According to HSE06-D3//r2SCAN+rVV10, N2H4 on partially silylated alpha-cristobalite SiO2(101) with 2.4 OSiMe3 and 2.4 OH per nm² (undissociated, 0.61 molecules/nm²) (remark: not checked against measurements; one of several forms of this termination) has an adsorption energy, defined as E(adsorbate/surface) − E(surface) − E(free adsorbate) of -0.85 eV.

At the r2SCAN+rVV10 level, the reaction N-H* + Ru(EtCp)(dmpd) → N-Ru(EtCp)* + Hdmpd (Ru(EtCp)(dmpd) = (2,4-dimethylpentadienyl)(ethylcyclopentadienyl)ruthenium) at a full inhibitor layer of butanal (bound by butanal → C4H8O*; 0.9 per nm²) on amorphous Si3N4 with 4.3 NH2 and 4.3 NH per nm² (1.16 nm² cell) (remark: not checked against measurements; its edge-sharing tetrahedra may be unusually reactive; one patch of a glass that a learned potential made; the slab has a lower form) shows a ΔE, separated reactants → adsorbed products of -0.25 eV and a reaction energy between isolated reactants and isolated products of 0.68 eV.

According to RPBE//rev-vdW-DF2, CH2C(CH)C(CH2)O on Ru(10-11) (remark: the same calculation in rev-vdW-DF2 missed its lab check) has a formation energy relative to CH4(g), H2O(g) and H2(g) of 6.12 eV.

According to ωB97M-V/SMD//B3LYP-D4, the aqueous reaction in which water splits the Si-O bond of the Zr-silicate cluster Si(OH)3-OZr(OH)3 (pure water, 3 explicit water molecules added, associative alternative to the lowest pathway identified) (remark: this method missed its lab check; the metal has fewer neighbors than in many solids, so may react far more easily than its film; the metal may hold too few waters; forms with a further bridge, which can be much lower, were left out) has a Gibbs energy of activation at 25 °C taken as the largest increase from the reactants or any preceding minimum of 79.1 kJ mol⁻¹.

At the r2SCAN-D4//ωB97X-D3(BJ) level, the gas-phase electron-impact dissociative ionization e + InF(NH2)2 → InF(NH2)⁺ + NH2 + 2e (remark: not checked against measurements) shows a thermodynamic threshold (T = 0 K) of 10.55 eV.

At the GGA-PBEsol level, tetragonal (P42/nmc) HfO2 with La on 6.25% of the cation sites and Ta on 6.25% of the cation sites (stress-free, one quasi-random Hf28La2Ta2O64 cell) (remark: the same calculation in r2SCAN+rVV10 missed its lab check; the tetragonal cell is distorted, and is tetragonal only on average) shows a mean strain-clamped static permittivity, electronic plus ionic of 35.4, a smallest principal value of εr^S (static) of 22.1, a median principal value of the static relative permittivity tensor, constant strain of 40.2 and a largest principal static relative permittivity ε^S of 44.0.

According to detailed balance with unit sticking on rev-vdW-DF2, SiCl3N(CH3)2 on the Si/Ti-terminated C54 TiSi2(131) surface (a < b < c setting) (remark: this method missed its lab check on binding energies) has a log10 of the thermal desorption rate constant k_des in s⁻¹ at 200 °C of 6.5, a log10 of the thermal desorption rate constant k_des in s⁻¹ at 300 °C of 8.6 and a log10 of the thermal desorption rate constant k_des in s⁻¹ at 400 °C of 10.0.

At the rev-vdW-DF2 level, Ta(CH3NCH2) on Al-terminated Al3Ta(110) (remark: this method missed its lab check) shows a formation energy referenced to solid Ta and gas-phase CH4, NH3 and H2 of 2.63 eV.

According to PBE0-D3(BJ)/SMD//B3LYP-D4, the aqueous oxidation of the Si-Si bond of SiH2(OH)-SiH2BH3⁻ (a cluster model of boron-doped silicon) by peracetic acid (explicit solvation by 3 extra waters, 1 molar etchant, oxidation in more than one elementary step) (remark: this method missed its lab check; the change with temperature is unreliable) has a log10(k_Eyring/s⁻¹) per bond at 80 °C with 1 mol/L etchant of -2.2.

According to rev-vdW-DF2, the reaction CH3CO* → CH2CO* + H* on Mo(110) (remark: not checked against measurements) has a reaction energy for separately adsorbed reactants and products of -0.22 eV.

According to HSE, a single O2 molecule in an interstitial position in amorphous 1:3 In-Zn oxide (site: beside a void, form at q = 0: triplet O2, metal bonds: none on the first O, Zn at 2.27 Å on the second O) (remark: a learned potential made the glass; not checked against measurements, and a related check on crystals missed; one site in one model; includes a lasting rearrangement of the glass) has an E_CBM - E(2-/0) of 0.58 eV and an E_CBM - E(2-/-) of 0.20 eV.

According to detailed balance with unit sticking on RPBE//rev-vdW-DF2, the atomic I adsorbate on the Si-terminated IrSi(011) slab (axis setting b < a < c) (remark: the same calculation in rev-vdW-DF2 missed its lab check on binding energies) has a log10 of the thermal desorption rate constant k_des in s⁻¹ at 200 °C of -8.4, a log10 of the thermal desorption rate constant k_des in s⁻¹ at 300 °C of -4.5 and a log10 of the thermal desorption rate constant k_des in s⁻¹ at 400 °C of -1.8.

According to r²SCAN, an O atom (bonded to 1 In, 1 Ga and 1 Zn; 2.93 Å from the defect) at interstitial H (charge +1; as a hydroxyl; nearest metals In at 2.5 Å, Ga at 2.6 Å, Ga at 2.7 Å, Zn at 2.7 Å and In at 3.0 Å) in glassy InGaZnO4 (remark: such values missed their lab check; a learned potential made the glass) has a nuclear quadrupole coupling constant C_Q of ¹⁷O of -4.88 MHz and an electric field gradient asymmetry parameter of 0.75.

According to HSE06 ΔSCF on r2SCAN+rVV10 geometries, a surface O atom (bonded to 4 La; 0.7 Å below the adsorbate-free surface's top heavy atom) beside reacted MeOH (split into CH3O (on La) and H (on La and O)) on hexagonal La2O3 with a bare (0001) surface (adsorption density 0.83 nm⁻²) (remark: its lab check passed, but had no case like this; the substrate's O line converged slowly; other products may be lower; a little less sure, as it converged slowly) has a binding energy offset of the oxygen 1s photoemission peak from the substrate's own peak of -0.02 eV.

According to ωB97X-D3(BJ), the reactant complex of the gas-phase ligand exchange NiCp2 + AlCl3 → NiCpCl + AlCpCl2 (2S+1 = 3) has an entropy relative to the separated reactants at 298 K and 1 bar of -158.4 J/(mol K), a hydrogen–aluminum interatomic distance for the additional bond joining the reactants of 2.14 Å, a MBO of the extra H–Al bond between the two reactants of 0.13, a Hirshfeld group charge Q of the atoms originating from the first reactant of 0.34 e and a net spin population on the first reactant fragment of 1.99.

According to harmonic transition-state theory on RPBE//rev-vdW-DF2, the decomposition of chemisorbed or physisorbed CH3CH2CH3 to surface-bound CH3CH2CH2 and H on Hf/N-terminated HfN(100) (remark: the program warned about an electronic state) has a log10 of the reverse rate constant in s⁻¹ at 300 °C, per site at unit coverages of -1.7 and a log10 of the reactive sticking probability at 300 °C of -17.8.

At the HSE06 ΔSCF on r2SCAN+rVV10 geometries level, a C atom (bonded to 2 H and 2 C; one of 2 alike) of intact adsorbed BuOH on amorphous Al2O3 surface with OH at an areal density of 7.2 nm⁻² (adsorption density 0.90 nm⁻²) (remark: not checked against measurements; one small patch, and a learned potential made the glass; the surface is metastable, as it has a lower form) shows a core-level C 1s binding-energy shift (relative to C bonded to 2 H and 2 C in gaseous BuOH, 1.52 and 1.52 Å from its heavy neighbours) of 0.00 eV.

According to optB88-vdW//rev-vdW-DF2, the RuCl4(a) + SiCl3(a) → RuCl3(a) + SiCl4(a) step at the ruthenium/silicon-terminated (110) plane of RuSi with the CsCl crystal structure (remark: the same calculation in rev-vdW-DF2 missed its lab check; the barrier may be too low, as DFT didn't follow the whole path; only an estimate, as no saddle converged) has an activation barrier with respect to the separately adsorbed reactants of 1.34 eV.

At the ωB97M-V//ωB97X-D3(BJ) level, the gas-phase ion-pair formation e⁻ + ZrCl3(OMe) → ZrCl2(OMe)⁺ + Cl⁻ + e⁻ (remark: not checked against measurements) shows a thermodynamic threshold (T = 0 K) of 8.56 eV.

According to LDA, Ge-doped polar orthorhombic Hf0.5Zr0.5O2 (Pca2₁) with Ge on 18.8% of cation sites (fully relaxed, single Hf13Zr13Ge6O64 SQS) has a mean strain-clamped static permittivity, electronic plus ionic of 26.7, a static k value along the long a-axis at fixed strain of 19.7, an εb at fixed strain (static) of 30.1 and a static dielectric tensor component ε33 at fixed strain, with 3 along the polar axis c of 30.4.

At the CCSD(T)//ωB97X-D3(BJ) level, the gas-phase dissociative electron attachment e⁻ + PHF → PF + H⁻ (remark: not checked against measurements) shows a thermodynamic threshold (T = 0 K) of 2.33 eV.

According to PW6B95-D3(BJ)//ωB97X-D3(BJ), the product complex of the gas-phase reaction Al(CH3CH(CH3)O)(CH3)2 + HOSiH2OSiH2OH → Al(OSiH2OSiH2OH)(CH3)2 + CH3CH(CH3)OH (singlet; path: proton relay through the neighboring OH; second reactant: a molecular model of a pair of neighbouring silanols; surface modeled: silica) (remark: not checked against measurements) has a H − H(separated reactants) at 298 K of -156.5 kJ mol⁻¹.

Experimentally, Pd3Pb (Pm-3m) has a = 4.024 Å (cubic (fcc)). According to RPBE, Cu3Au-type Pd3Pb has a lattice constant a of 4.152 Å.

According to RPBE + transition-state theory with r2SCAN vibrations, Al3Lu [Pm-3m, No. 221] (Al excess of 0.2 at.%) (remark: the same calculation in r2SCAN missed its lab check on diffusion in compounds; a lower path may exist) has an Ea of the formula-unit net-transport diffusivity (not tracer) at 300 °C of 3.08 eV, a base-10 logarithm of the diffusion coefficient for net transport of the compound as whole formula units, non-tracer, in cm²/s, at 100 °C of -42.3, a base-10 logarithm of the diffusion coefficient for net transport of the compound as whole formula units, non-tracer, in cm²/s, at 300 °C of -27.9 and a base-10 logarithm of the diffusion coefficient for net transport of the compound as whole formula units, non-tracer, in cm²/s, at 400 °C of -23.9.

At the optB88-vdW//rev-vdW-DF2 level, SiH2* → SiH* + H* on Ir(111) (remark: the same calculation in rev-vdW-DF2 missed its lab check; no saddle was found on the path) shows a proposed-path barrier height above the adsorbed initial state of 0.00 eV.

At the r2SCAN-D4//ωB97X-D3(BJ) level, the gas-phase dissociation NbO(OMe)2 → NbO(OMe) + OCH3 (remark: not checked against measurements) shows a BDE(0 K) of 4.72 eV.

According to rev-vdW-DF2//r2SCAN+rVV10, the reaction SiCl2(g) → SiCl2* (addition to dangling bonds; one Si atom bonds to the bare site) at a bare Si atom on otherwise H-covered (0001) surface of 4H-SiC (adjacent Si-H group, surface supercell of 0.98 nm²) (remark: not checked against measurements) has a reaction energy ΔE, separated reactants → product of -1.39 eV.

At the binary-encounter-Bethe (BEB) theory on Hartree-Fock orbitals with an ωB97M-V threshold level, gaseous AuH (name: gold monohydride) (remark: not checked against measurements; Hartree-Fock's electronic state may differ from DFT's) shows a rate coefficient for ionization by electron impact (Maxwell–Boltzmann distribution, k_BT_e = 2 eV) of 1.8e-16 m³/s, a rate coefficient for ionization by electron impact (Maxwell–Boltzmann distribution, k_BT_e = 3 eV) of 1.4e-15 m³/s, a rate coefficient for ionization by electron impact (Maxwell–Boltzmann distribution, k_BT_e = 5 eV) of 9.3e-15 m³/s and a rate coefficient for ionization by electron impact (Maxwell–Boltzmann distribution, k_BT_e = 10 eV) of 4.7e-14 m³/s.

At the PBEsol (partly with r2SCAN force constants) + T-matrix and Boltzmann transport level, O on As's site in zinc-blende AlAs [F-43m] (charge -1, O relaxed off the site, no free-carrier scattering) (remark: the same calculation in r2SCAN missed its lab check on dopants that give free carriers; the defect's scattering is probably a little low) shows a κL at 300 K with 1 × 10¹⁷ defects/cm³ of 70.4 W/m·K, a kL (300 K, defect conc. 1e18 cm⁻³) of 68.7 W/m·K, a lattice thermal conductivity at 300 K for a defect concentration of 1 × 10¹⁹ cm⁻³ of 56.9 W/m·K, a κ_latt(300 K) at a defect concentration of 1×10²⁰ cm⁻³ of 27.4 W/m·K and a lattice thermal conductivity κL (300 K, 1e21 defects/cm³) of 9.35 W/m·K.

According to RPBE//r2SCAN+rVV10, the ligand transfer O* + SO2Cl2 → O-SO2Cl* + Cl*, which hands Cl to a top Ti atom (originally bonded to 5 O) on clean rutile TiO2(110) surface (1.15 nm² supercell) (remark: not checked against measurements; a higher saddle may lie on the way; sensitive to the slab's thickness; the barrier may be largely the molecule's release from another site) has an E(TS) − E(adsorbed state) of 1.59 eV, a transition state energy with respect to the separated reactants of 1.85 eV, a reverse activation energy of 2.60 eV and an overall barrier (largest rise from any state to a later one) of 1.85 eV.

At the r2SCAN+rVV10 level, atomic S adsorbed on bare Cu(111) (coverage 1.14 per nm²) shows an adsorbate net charge from Bader analysis of -0.63 e, an adsorption-induced work function change of 0.20 eV and a modulus of the adsorbate's Hirshfeld-projected spin magnetic moment of 0.00 Bohr magnetons.

According to optB88-vdW on rev-vdW-DF2 geometries, an ordered monolayer of the phosphonic acid C12H27O3P (R-PO(OH)2 → RPO3* + H2, R = dodecyl) on bare W(110) substrate (3.54 molecules/nm², 1 per cell) (remark: this kind of calculation missed its lab check; such changes were mostly too negative; noisy by about 0.05 eV) has a work function difference (coated minus uncoated) of -1.57 eV.